Computed values

LAK on r2SCAN geometries run on InGaZnO4 with an amorphous structure, Ga atom (bonded to 4 O; to 5 O without the defect; 3.78 Å from the defect) at an O vacancy holding one H (charge -1; as H on metal; the missing O was bonded to 1 Ga and 2 Zn; nearest metals Ga at 1.8 Å, Zn at 2.1 Å, In at 2.5 Å, Zn at 3.0 Å and Zn at 3.4 Å) (remark: such values missed their lab check; a learned potential made the glass; metals trap two of the electrons, and in HSE06 such forms are almost never as stable as charge +1; includes a lasting rearrangement of the glass) finished: NQCC C_Q for Ga-71 = 16.9 MHz